Compound, Space group, System, Method, Remark, Result
Zn₃Hg₃S₄Se₂, No. 8, "neutral interstitial zinc (Znᵢ), 36-atom cell, from the pure elements", DFT (PBEsol), doubtful: a label or description may not fit the structure that was computed, formation energy 1.07 eV
Sr4Al3Ga3, Amm2, -, HSE06 hybrid DFT, -, volume 29.4 Å³/atom
AlGa₂Sc₂, No. 127, "neutral aluminum-on-scandium antisite (Al_Sc), 30-atom cell, from the pure elements", MS-B86bl, doubtful: it includes the strain energy of another functional's geometry, formation energy 1.83 eV
Rh₃Ca₄H₁₂, No. 229, "fluorine-for-hydrogen substitution (F_H) (1-fold site), 1 in 24", DFT (PBEsol), -, substitution energy -3.31 eV
GaZn₃La₄, No. 166, -, DFT-LDA, -, density of states within about 0.4 eV of the Fermi level 0.901 states/eV per atom
In₂AuNi, No. 164, "(112̄0) facet, 4.2 Å film", AM05, -, theoretical band gap 0.00 eV
RhNi3Al4, P4/mmm, -, HSE06 hybrid DFT, -, theoretical band gap 0.00 eV
CaGe₂P₂, No. 166, -, rev-vdW-DF2, -, density of states within about 0.4 eV of the Fermi level 0.115 states/eV per atom